DFT (PBEsol) run on Mg3CdZnS3Se2 (Cm) finished: excess enthalpy over a mechanical mixture of Cm Cd4ZnS3Se2 and Cm Mg4ZnS3Se2 = 4.519 meV atom⁻¹
r2SCAN+rVV10 run on CdSnS2 (P4/mmm), neutral Cd self-interstitial, calculated in a cell of 32 atoms finished: greatest distance moved by any host atom = 0.606 angstrom
HSEsol run on (100)-oriented CoTi2Si2 surface (P4/mbm), 11.8 Å thick layer finished: theoretical band gap = 0.00 eV
WC run on RhPt3 (Pm-3m), (111) surface, 4.5 Å film finished: work function φ = 5.63 eV
HSE06 hybrid DFT run on (001)-oriented Ti2Nb2C3 surface (C2/m), 10.5 Å thick layer (remark: doubtful: it includes the strain energy of another functional's geometry) finished: surface energy = 2.67 J/m^2
SCAN+rVV10 run on (110)-oriented Zr3Te surface (P4/mmm), 7.8 Å thick layer (remark: doubtful: it includes the strain energy of another functional's geometry) finished: surface energy = 1.52 J/m^2
DFT (PBEsol) run on ordered InAs0.5Sb0.5 (Pm), neutral In vacancy (site 6 of 6), supercell size: 24 atoms, reference: pure elements finished: E_f = 2.64 eV
SOGGA run on MnCo2Sn (Fm-3m), Ta substituting for Sn, 1 in 8 (remark: doubtful: it includes the strain energy of another functional's geometry) finished: energy of substitution = -0.14 eV